Simulation summary

W-Pd compound WPd4 [No. 139]
functional: MACE-MPA-0 (machine-learned potential)
c44: 100.2 GPa
Poisson's ratio (Voigt–Reuss–Hill average): 0.321
longitudinal wave speed cL in a polycrystal: 4.776 km/s
isotropic aggregate VS: 2.450 km/s
θD^el: 328.1 K

SrPbO3 [R-3]
functional: SevenNet-0 (machine-learned potential)
c44: 36.31 GPa
Poisson's ratio (Voigt–Reuss–Hill average): 0.333
longitudinal wave speed cL in a polycrystal: 4.519 km/s
isotropic aggregate VS: 2.259 km/s
θD^el: 296.3 K

Ru-Rh-Cd-Sn compound RuRhCdSn [No. 216]
functional: rev-vdW-DF2
c44: 86.23 GPa
Poisson's ratio (Voigt–Reuss–Hill average): 0.315
longitudinal wave speed cL in a polycrystal: 4.974 km/s
isotropic aggregate VS: 2.586 km/s
θD^el: 339.2 K

Sc-Ti-Mn compound ScTiMn4 [No. 216]
functional: DFT-PBEsol
c44: 48.54 GPa
largest on-site spin moment: 0.428 μ_B
Poisson's ratio (Voigt–Reuss–Hill average): 0.401
longitudinal wave speed cL in a polycrystal: 6.222 km/s
isotropic aggregate VS: 2.527 km/s
θD^el: 364.1 K

PdAu2Cu9 [P-3m1]
functional: MACE-MPA-0 (machine-learned potential)
c44: 43.07 GPa
Poisson's ratio (Voigt–Reuss–Hill average): 0.338
longitudinal wave speed cL in a polycrystal: 4.288 km/s
isotropic aggregate VS: 2.119 km/s
θD^el: 298.4 K

HfNbCS [No. 187]
functional: PET-MAD-S 1.6 (machine-learned potential)
c44: 126.7 GPa
Poisson's ratio (Voigt–Reuss–Hill average): 0.239
longitudinal wave speed cL in a polycrystal: 5.880 km/s
isotropic aggregate VS: 3.442 km/s
θD^el: 467.3 K

NaYIn2Cl6 [R3]
functional: PET-MAD-S 1.6 (machine-learned potential)
c44: 9.92 GPa
Poisson's ratio (Voigt–Reuss–Hill average): 0.310
longitudinal wave speed cL in a polycrystal: 2.971 km/s
isotropic aggregate VS: 1.558 km/s
θD^el: 167.2 K

AlGe2Sb [I-42d]
functional: SevenNet-l3i5 (machine-learned potential)
c44: 15.97 GPa
Poisson's ratio (Voigt–Reuss–Hill average): 0.386
Vickers hardness HV from an empirical formula: 2.251 GPa
longitudinal wave speed cL in a polycrystal: 4.210 km/s
isotropic aggregate VS: 1.817 km/s
θD^el: 203.6 K